DFT results

Si-Si bond cleavage in SiH(NH2)2-SiH3 by HF in aqueous solution (Si-rich SiN_x cluster model), 3 further explicit waters, etchant at 1 mol/L, associative path by ωB97M-V/SMD//B3LYP-D4 (remark: this method missed its lab check; probably overstates the barrier, as another protonated group would leave first) => ΔG‡(25 °C, largest rise from reactants or any earlier minimum) 60.6 kJ mol⁻¹, base-10 logarithm of the per-bond Eyring rate in s⁻¹ at 25 °C and an etchant concentration of 1 mol L⁻¹ 2.2, per-bond log_10(k_TST/L mol⁻¹ s⁻¹) at 25 °C in the dilute limit 9.8
Si(SiH3)F2-H + HO2⁻ reaction (aqueous Si-H oxidation, cluster model of Si), 3 further explicit waters, etchant at 1 mol/L, an alternative to the lowest path found, multistep oxidation by PBE0-D3(BJ)/SMD//B3LYP-D4 (remark: this method missed its lab check; rough, as a constrained structure stands in for a saddle) => ΔG‡(25 °C, largest rise from reactants or any earlier minimum) 64.3 kJ mol⁻¹
cleavage of the Sc-O bond in Sc(OH)2(H2O)-OSi(OH)3 (a model cluster for Sc silicate) by aqueous H3PO4, 3 further explicit waters, etchant at 1 mol/L, a path on which the metal first binds the new group by ωB97M-V/SMD//B3LYP-D4 (remark: this method missed its lab check; the metal has fewer neighbors than in many solids, so may react far more easily than its film; the metal may hold too few waters; ωB97M-V's barriers on metals are below measured ones; forms with a further bridge, which can be much lower, were left out) => ΔG‡(25 °C, largest rise from reactants or any earlier minimum) 52.5 kJ mol⁻¹, base-10 logarithm of the per-bond Eyring rate in s⁻¹ at 25 °C and an etchant concentration of 1 mol L⁻¹ 3.6
Si–N bond cleavage by water, assisted by acetic acid, in the aqueous phase for the silicon nitride cluster Si(NHSiH3)2F–NHSiH3, 3 further explicit waters, etchant at 1 mol/L, an alternative to the lowest path found, associative path by PBE0-D3(BJ)/SMD//B3LYP-D4 (remark: this method missed its lab check; ωB97M-V's Si-N barriers are far below those from measured etch rates) => ΔG‡(25 °C, largest rise from reactants or any earlier minimum) 51.2 kJ mol⁻¹
aqueous hydrolysis of the Si-O bond of Si(NH2)2(OH)-OSiH3 (SiON cluster model) assisted by NH3, 3 further explicit waters, etchant at 1 mol/L, an alternative to the lowest path found, associative path by LC-ωPBE-D3(BJ)/SMD//B3LYP-D4 (remark: this method missed its lab check) => ΔG‡(25 °C, largest rise from reactants or any earlier minimum) 85.1 kJ mol⁻¹
HBr-mediated W–O bond scission in the WO3 model cluster WO2(OH)-OWO2OH in water, 3 further explicit waters, etchant at 1 mol/L, its parts already together, a path on which the metal first binds the new group by ωB97M-V/SMD//B3LYP-D4 (remark: this method missed its lab check; the metal has fewer neighbors than in many solids, so may react far more easily than its film; the metal may hold too few waters; ωB97M-V's barriers on metals are below measured ones; forms with a further bridge, which can be much lower, were left out) => ΔG‡(25 °C, largest rise from reactants or any earlier minimum) 58.8 kJ mol⁻¹, base-10 logarithm of the per-bond Eyring rate in s⁻¹ at 25 °C and a pre-associated etchant concentration of 1 mol L⁻¹ 2.5
the aqueous oxidation of the In-As bond of InCl2(H2O)-AsH2 (a cluster model of InAs) by H2O2, 3 further explicit waters, etchant at 1 mol/L, an alternative to the lowest path found, one-step oxidation by PBE0-D3(BJ)/SMD//B3LYP-D4 (remark: this method missed its lab check; a closed shell was kept, though an open one is lower; the metal has fewer neighbors than in many solids, so may react far more easily than its film; the metal may hold too few waters; ωB97M-V's barriers on metals are below measured ones) => ΔG‡(25 °C, largest rise from reactants or any earlier minimum) 108.8 kJ mol⁻¹
HF-mediated Al–O bond scission in the Al2O3 model cluster AlF2(H2O)-OAl(OH)2(H2O) in water, 3 further explicit waters, etchant at 1 mol/L, a path on which the metal first binds the new group by LC-ωPBE-D3(BJ)/SMD//B3LYP-D4 (remark: this method missed its lab check; the metal has fewer neighbors than in many solids, so may react far more easily than its film; the metal may hold too few waters; ωB97M-V's barriers on metals are below measured ones; forms with a further bridge, which can be much lower, were left out) => ΔG‡(25 °C, largest rise from reactants or any earlier minimum) 38.0 kJ mol⁻¹, base-10 logarithm of the per-bond Eyring rate in s⁻¹ at 25 °C and an etchant concentration of 1 mol L⁻¹ 6.1
Si-Si bond oxidation by H2O2 with F⁻ ions in aqueous solution, SiH(OH)2-SiH3 cluster model of silicon, 3 further explicit waters, etchant at 1 mol/L, its parts already together, multistep oxidation by LC-ωPBE-D3(BJ)/SMD//B3LYP-D4 (remark: this method missed its lab check) => ΔG‡(25 °C, largest rise from reactants or any earlier minimum) 81.6 kJ mol⁻¹, base-10 logarithm of the per-bond Eyring rate in s⁻¹ at 25 °C and a pre-associated etchant concentration of 1 mol L⁻¹ -1.5
Ti-O bond scission in TiF3-OSi(OH)3 (Ti silicate cluster model) by H2O2 in water without O-O bond cleavage, 3 further explicit waters, etchant at 1 mol/L, an alternative to the lowest path found, a path on which the metal first binds the new group by r2SCAN-D4/SMD//B3LYP-D4 (remark: this method missed its lab check; the metal has fewer neighbors than in many solids, so may react far more easily than its film; the metal may hold too few waters; ωB97M-V's barriers on metals are below measured ones; forms with a further bridge, which can be much lower, were left out) => ΔG‡(25 °C, largest rise from reactants or any earlier minimum) 28.1 kJ mol⁻¹
the aqueous cleavage of the B-O bond of [BF3-OSiH3]⁻ (a cluster model of borosilicate glass) by water (helped by H3PO4), 3 further explicit waters, etchant at 1 mol/L, direct path with no adduct by r2SCAN-D4/SMD//B3LYP-D4 (remark: this method missed its lab check) => ΔG‡(25 °C, largest rise from reactants or any earlier minimum) 118.4 kJ mol⁻¹, base-10 logarithm of the per-bond Eyring rate in s⁻¹ at 25 °C and an etchant concentration of 1 mol L⁻¹ -7.9
SiON wet-etch step in which H3PO4 cleaves the Si-O bond of the model cluster Si(OSiH3)2(NH2)-OSiH3 in water, 3 further explicit waters, etchant at 1 mol/L, a second alternative to the lowest path found, associative path by LC-ωPBE-D3(BJ)/SMD//B3LYP-D4 (remark: this method missed its lab check) => ΔG‡(25 °C, largest rise from reactants or any earlier minimum) 57.6 kJ mol⁻¹
acid-hydrolytic Si-H bond rupture in the SiH(GeH3)2-H cluster of SiGe with H3O⁺ in water, 3 further explicit waters, etchant at 1 mol/L, direct path with no adduct by ωB97M-V/C-PCM//B3LYP-D4 (remark: this method missed its lab check; probably too high, as the hydronium must stay beside the bond) => ΔG‡(25 °C, largest rise from reactants or any earlier minimum) 151.7 kJ mol⁻¹, base-10 logarithm of the per-bond Eyring rate in s⁻¹ at 25 °C and an etchant concentration of 1 mol L⁻¹ -13.8
oxidation of the Ge–Si bond in GeH3-SiH3 (a cluster model of SiGe) by aqueous H2O2 in the presence of HF, 3 further explicit waters, etchant at 1 mol/L, its parts already together, multistep oxidation by LC-ωPBE-D3(BJ)/SMD//B3LYP-D4 (remark: this method missed its lab check; ωB97M-V's barriers for Ge and SiGe are far above those from measured etch rates) => ΔG‡(25 °C, largest rise from reactants or any earlier minimum) 145.0 kJ mol⁻¹, base-10 logarithm of the per-bond Eyring rate in s⁻¹ at 25 °C and a pre-associated etchant concentration of 1 mol L⁻¹ -12.6
Zr(OSiH3)2(OH)-OSiH3 (cluster model of zirconium silicate) undergoing acid hydrolysis of its Zr-O bond by H3O⁺ in water, 3 further explicit waters, etchant at 1 mol/L, hydrolysis by ωB97M-V/SMD//B3LYP-D4 (remark: this method missed its lab check; the metal has fewer neighbors than in many solids, so may react far more easily than its film; the metal may hold too few waters; ωB97M-V's barriers on metals are below measured ones; forms with a further bridge, which can be much lower, were left out) => ΔG‡(25 °C, largest rise from reactants or any earlier minimum) 46.3 kJ mol⁻¹, base-10 logarithm of the per-bond Eyring rate in s⁻¹ at 25 °C and an etchant concentration of 1 mol L⁻¹ 4.7
cleavage of the Ge-Ge linkage in the Ge cluster model GeH(GeH3)2-GeH3 by aqueous HF together with H3O⁺, 3 further explicit waters, etchant at 1 mol/L, its parts already together, an alternative to the lowest path found, direct path with no adduct by PBE0-D3(BJ)/SMD//B3LYP-D4 (remark: this method missed its lab check; a structure keeps a stray imaginary mode; ωB97M-V's barriers for Ge and SiGe are far above those from measured etch rates) => ΔG‡(25 °C, largest rise from reactants or any earlier minimum) 186.3 kJ mol⁻¹
aqueous cleavage of the Si-O bond of Si(OH)2F-OH by HO2⁻ (keeping its O-O bond), 3 further explicit waters, etchant at 1 mol/L, associative path by LC-ωPBE-D3(BJ)/SMD//B3LYP-D4 (remark: this method missed its lab check) => ΔG‡(25 °C, largest rise from reactants or any earlier minimum) 57.5 kJ mol⁻¹, base-10 logarithm of the per-bond Eyring rate in s⁻¹ at 25 °C and an etchant concentration of 1 mol L⁻¹ 2.7
Si(GeH3)(OH)2-GeH3 + H2SO5 reaction in water (Si–Ge bond oxidation, cluster model of SiGe), 3 further explicit waters, etchant at 1 mol/L, its parts already together, multistep oxidation by ωB97M-V/C-PCM//B3LYP-D4 (remark: this method missed its lab check; ωB97M-V's barriers for Ge and SiGe are far above those from measured etch rates) => ΔG‡(25 °C, largest rise from reactants or any earlier minimum) 79.8 kJ mol⁻¹, base-10 logarithm of the per-bond Eyring rate in s⁻¹ at 25 °C and a pre-associated etchant concentration of 1 mol L⁻¹ -1.2
water-mediated scission of the Si–O bond in the silicon model cluster Si(SiH3)3–OH in the aqueous phase, 3 further explicit waters, in pure water, associative path by ωB97M-V/SMD//B3LYP-D4 (remark: this method missed its lab check) => ΔG‡(25 °C, largest rise from reactants or any earlier minimum) 100.8 kJ mol⁻¹, log10 of the Eyring rate constant per bond (s⁻¹) in pure water at 25 °C -4.9
the aqueous cleavage of the Ge-O bond of Ge(OH)F2-OSiH3 (a cluster model of SiGe's oxide) by H3PO4, 3 further explicit waters, etchant at 1 mol/L, an alternative to the lowest path found, associative path by r2SCAN-D4/SMD//B3LYP-D4 (remark: this method missed its lab check) => ΔG‡(25 °C, largest rise from reactants or any earlier minimum) 43.5 kJ mol⁻¹
aqueous acid hydrolysis (H3O⁺) of the Si-O bond joining Si(CH2CH2CF3)(CH3)2 and OSiH3 in a silylated-oxide or low-k-film cluster model, 3 further explicit waters, etchant at 1 mol/L, an alternative to the lowest path found, direct path with no adduct by ωB97M-V/SMD//B3LYP-D4 (remark: this method missed its lab check; probably too high, as the hydronium must stay beside the bond) => ΔG‡(25 °C, largest rise from reactants or any earlier minimum) 106.8 kJ mol⁻¹
aqueous oxidation of the Si-P bond of SiH2(OH)-PH2 (a cluster model of phosphorus-doped silicon) by ClO⁻, 3 further explicit waters, etchant at 1 mol/L, an alternative to the lowest path found, one-step oxidation by ωB97M-V/C-PCM//B3LYP-D4 (remark: this method missed its lab check; only the oxidant's O transfer was searched, and its Cl transfer may be much faster) => ΔG‡(25 °C, largest rise from reactants or any earlier minimum) 55.3 kJ mol⁻¹
the aqueous cleavage of the W-O bond of WO2(OH)-OWO2OH (a cluster model of WO3) by H3PO4, 6 further explicit waters, etchant at 1 mol/L, a path on which the metal first binds the new group by ωB97M-V/SMD//B3LYP-D4 (remark: this method missed its lab check; the vibrations don't confirm a saddle; the metal has fewer neighbors than in many solids, so may react far more easily than its film; the metal may hold too few waters; ωB97M-V's barriers on metals are below measured ones; forms with a further bridge, which can be much lower, were left out) => ΔG‡(25 °C, largest rise from reactants or any earlier minimum) 39.2 kJ mol⁻¹, base-10 logarithm of the per-bond Eyring rate in s⁻¹ at 25 °C and an etchant concentration of 1 mol L⁻¹ 5.9
aqueous cleavage of the Si-O bond of Si(C(CH3)3)(CH3)2-OSiH3 (a cluster model of a silylated oxide or low-k film) by HF, 3 further explicit waters, etchant at 1 mol/L, direct path with no adduct by PBE0-D3(BJ)/SMD//B3LYP-D4 (remark: this method missed its lab check) => ΔG‡(25 °C, largest rise from reactants or any earlier minimum) 123.9 kJ mol⁻¹, base-10 logarithm of the per-bond Eyring rate in s⁻¹ at 25 °C and an etchant concentration of 1 mol L⁻¹ -8.9